Computed values

crystal  space group  case  measured  method  remark  formation energy from the elements [eV per atom]
Sr3Al2SnGe  Imm2  -  -  SevenNet-0 (machine-learned potential)  -  -0.53
Sc4MoAl3  I4/mmm  -  -  WC  doubtful: it includes the strain energy of another functional's geometry  -0.37
Pt3TeS5  Cm  -  -  vdW-DF-C09  doubtful: it includes the strain energy of another functional's geometry  -0.49
Sc8In2AlGa  Imm2  -  -  SG4  doubtful: it includes the strain energy of another functional's geometry  -0.42
Ba3Pd3Cu  C2/m  -  -  r2SCAN+SOC  doubtful: it includes the strain energy of another functional's geometry  -0.45
Ag3Zn3Al  P63/m  -  -  PBEsol  -  -0.08
Sc4IrCo2  R-3m  -  -  optPBE-vdW  doubtful: it includes the strain energy of another functional's geometry  -0.52
HfNiGe  Pnma  -  -  r2SCAN+rVV10  -  -0.79
Zr2TiSe6  P-31m  free-standing 2D crystal, layer count 1  -  rVV10  -  -1.12
Tl4In3GaC6  Pm  -  -  PBEsol  -  1.25
Ag2HgGeSe4  I-42m  -  -  HSE06  doubtful: it includes the strain energy of another functional's geometry  -0.30
Ba2Ru7O18  P-1  -  -  r2SCAN+rVV10  doubtful: it includes the strain energy of another functional's geometry  -1.53
CaYAgTe3  Cmcm  -  -  PBEsol  -  -1.15
AuAlTe2  I-42d  -  -  r²SCAN  -  -0.35
ScZrRuGa  P4mm  -  -  r²SCAN  -  -0.69
InGa5As3Sb3  Cm  -  -  LDA  doubtful: it includes the strain energy of another functional's geometry  -0.17
Ca3Zn4  Immm  -  -  LDA  doubtful: it includes the strain energy of another functional's geometry  -0.22
Cd2SeTe  Pmn21  -  -  LDA  doubtful: it includes the strain energy of another functional's geometry  -0.41
HfZr2Rh2NiAl3  Amm2  -  -  r²SCAN  -  -0.85
RbPdF6  R-3m  -  -  r2SCAN+rVV10  -  -1.80
ZrSe5  Cmcm  -  -  vdW-DF2  -  -0.66
LaNiN  P42/mmc  -  -  HSE06  -  -0.92
Sc2IrPt3  R-3m  -  -  HSE06  -  -0.99
SiO2  P1  -  SiO2 (amorphous, vitreous): formation enthalpy = -903.49 kJ/mol (298 K)  WC  doubtful: it includes the strain energy of another functional's geometry  -2.74
AgCuIn2Te2S2  Fmm2  -  -  r2SCAN+D4  doubtful: it includes the strain energy of another functional's geometry  -0.45
MgCdI4  P2/m  -  -  PBEsol+D3(BJ)  doubtful: it includes the strain energy of another functional's geometry  -1.18
Ca2PN3  Cmce  -  -  HSE06  -  -1.17
Mo2GaC  R3m  -  -  SevenNet-l3i5 (machine-learned potential)  -  -0.15
Mn2Co3Si  Cmmm  -  -  SevenNet-l3i5 (machine-learned potential)  -  -0.25
ZrNb2VN4  Imm2  -  -  r²SCAN  -  -1.39
Ta3NbC2N2  P-6m2  -  -  PET-OMat-S (machine-learned potential)  -  -0.74
WNi12Zn3  P4/mmm  -  -  r²SCAN  -  -0.11